formula	case	method	remark	result
bond cleavage in CH3CH2I* to yield CH3CHI* and H* on Ir(111) with an acetylacetonate adlayer of 3.1 ligands nm⁻²	1.61 nm² cell, acac: acetylacetonate	optB88-vdW//rev-vdW-DF2	the same calculation in rev-vdW-DF2 missed its lab check on clean surfaces' barriers; the layer rearranges into a higher form than its reference, and a lower one may exist; the layer rearranges into a lower form than its reference; the layer has a lower arrangement that the search missed; the search may have missed a lower arrangement of the layer	reverse activation barrier from the separately adsorbed products 1.22 eV
amorphous GaZnO_x (Ga/Zn = 1/2)	Zn atom (bonded to 4 O; 3.92 Å from the defect) at an O vacancy holding one H (charge -1; as H on metal; the missing O was bonded to 4 Zn; nearest metals Zn at 1.7 Å, Zn at 2.0 Å, Zn at 2.3 Å, Zn at 2.7 Å and Zn at 3.3 Å)	r2SCAN meta-GGA	not checked against measurements; a learned potential made the glass; it may ionize in a larger cell; metals trap two of the electrons, and in HSE06 such forms are almost never as stable as charge +1; includes a lasting rearrangement of the glass; without the cell's charged background, about 0.2 eV higher per unit of positive charge; with the core hole its sign may differ	ΔE_B(Zn 1s, initial state) with respect to the pristine-film Zn average -0.17 eV; Zn 1s binding energy shift without final-state effects, relative to the same atom in the absence of the defect -0.14 eV
hydroxyl-terminated hexagonal La2O3(0001) with a surface OH density of 10.0 nm⁻²	band of the O-H stretch of hydrogen-bonded OH bonded to Hf and two La (one mode per cell) at the reacting site before the step O-H* + O-HfCl3* → (O)2HfCl2* + HCl (earlier: HfCl4 binds at O-H and loses Cl as HCl), in-plane cell area of 1.2 nm²	DFT (PBEsol)	one of several forms of this termination	average interatomic distance in the bonds that stretch 1.007 Å
α-cristobalite SiO2(101) with 4.9 OCH3 per nm²	C atom (in C2H6In; bonded to 3 H and In; one of 2 alike) of reacted InMe3 (split into C2H6In (on O) and C2H6 (with CH3 from the slab, with no bond to the surface)), coverage 0.61 per nm²	r²SCAN ΔSCF on r²SCAN+rVV10 geometries	its lab check passed, but had no case like this; other products may be lower	BE(C 1s) relative to E_vac of the surface prior to adsorption (single-line experimental calibration) 288.25 eV